Simulation summary

compound; space group; case; experiment; method; result
Al₅Ag; P-62m, No. 189; -; -; WC; DOS within ~0.2 eV of EF 0.408 states/eV per atom
Y2PdAg; P4/mmm; -; -; HSE03; DOS within ~0.2 eV of EF 0.605 states/eV per atom
ZnCuY₂As₂O₂; P-4m2, No. 115; -; -; HSE06; DOS within ~0.2 eV of EF 0.149 states/eV per atom
CuCd₄; I4/mmm, No. 139; -; -; HSE06; DOS within ~0.2 eV of EF 0.275 states/eV per atom
Zn₂Cu₂Ca; I4/mmm, No. 139; -; -; LDA (VWN); DOS within ~0.2 eV of EF 0.419 states/eV per atom
HfFeIrIn; F-43m; -2.4% biaxial strain in the (110) plane; -; OFR2; "DOS within ~0.2 eV of EF 0.206 states/eV per atom; average vF 2.296 10⁵ m/s; total energy per atom referenced to zero strain 24.25 meV/atom; mean in-plane stress σ∥ (positive = tensile) -10.61 GPa"
GaMn₃N; Pm-3m, No. 221; -; ordered moment 2.34 μB (cubic, for Mn, 4.2 K); HSE06; "DOS within ~0.2 eV of EF 0.340 states/eV per atom; spin polarisation of the electronic states near the Fermi level 11.74 %; highest spin moment of any atom 3.981 μ_B"
Zn₂ZrSb; I-4m2, No. 119; -; -; r2SCAN; "DOS within ~0.2 eV of EF 0.359 states/eV per atom; average vF 5.316 10⁵ m/s; direction-averaged ωp 4.228 eV; ħω_p,ab 4.590 eV; bare c-axis plasma frequency ωp,c 3.388 eV; direction-averaged resistivity scaling figure of merit (ρ0λ) 17.61 10⁻¹⁶ Ω m²"